Calculated properties

Calculations on substitutional C on the Al site in wurtzite AlN (charge -1, C relaxed off the site) with HSE06 yield a distance from C to N (the nearest N among the neighbors of C and of its starting site) of 1.56 Å, a stretching force constant between C and N (the nearest N among the neighbors of C and of its starting site) of 6.0 eV/Å², a distance from C to N (the 2nd to 3rd nearest N among the neighbors of C and of its starting site) of 1.58 Å, a stretching force constant between C and N (the 2nd to 3rd nearest N among the neighbors of C and of its starting site) of 5.5 eV/Å², a distance from C to Al (the 2 nearest Al among the neighbors of C and of its starting site) of 2.23 Å and a stretching force constant between C and Al (the 2 nearest Al among the neighbors of C and of its starting site) of 3.4 eV/Å².

With HSE06, we obtain for C at an interstitial site in cubic BN (charge +1, 1 unpaired electron) (remark: from a small supercell, whose images affect the defect strongly) a distance from C to N (the nearest N) of 1.22 Å, a stretching force constant between C and N (the nearest N) of 76.3 eV/Å², a distance from C to B (the 2 nearest B) of 1.51 Å and a stretching force constant between C and B (the 2 nearest B) of 20.7 eV/Å².

Calculations on substitutional C on the Si site in beta-Si3N4 (P63/m) (charge -2, C relaxed off the site) with HSE06 yield a distance from C to N (the 4th nearest N among the neighbors of C and of its starting site) of 2.82 Å and a stretching force constant between C and N (the 4th nearest N among the neighbors of C and of its starting site) of 0.0 eV/Å².